Sr₂KNCl₂ (P3̄m1, no. 164) / DFT (r2SCAN) / formation energy from the elements: -1.8 eV atom⁻¹
Be₂I₃Cl (C2, no. 5) / r²SCAN+rVV10 / theoretical band gap: 4.5 eV
Al₄MnTh₂ (Cmcm, no. 63) / DFT (r2SCAN) / average volume per atom: 22 Å³ per atom
SnTl₂O₂F₂ (I4/mmm, no. 139) / DFT (r2SCAN) / average volume per atom: 18 Å³ per atom
rock salt copper hydride / r²SCAN+rVV10 / density: 7.60 g/cm3 / cohesive energy: 2.99 eV atom⁻¹ / electronic density of states at the Fermi level N(EF): 0.013 per eV per atom; vs experiment: CuH (wurtzite, P63mc): density 6.39 g/cm³
FeSbO₃ (P4mm, no. 99) / DFT (r2SCAN) / r2SCAN saturation magnetization μ_0M_s: 0.00 T
Zr₂IBr₃ (Pm, no. 6) / r²SCAN+rVV10 / theoretical band gap: 0.3 eV
FeK₂SiO₄ (Pc, no. 7) / DFT (r2SCAN) / density: 3.24 g/cm3 / formation energy ΔEcp relative to the most competing phases: 41 meV/atom / cohesive energy: 5.02 eV atom⁻¹
MnZn₄Se₅ (Cm, no. 8) / hybrid DFT (HSE06) / theoretical band gap: 2.5 eV
Al₃Ni₄Li₃O₁₀ (Pm, no. 6), transition: Curie / r²SCAN+U linear response / TC^MFA (linear response): 419 K
Co₅Y (P6/mmm, no. 191) / r²SCAN with spin-orbit coupling in second variation / r2SCAN m_orb at the site with the largest local moment: 0.099 Bohr magnetons
CaV5O11 (P-1) / DFT (r2SCAN) / magnetic moment: 0.0 μB/atom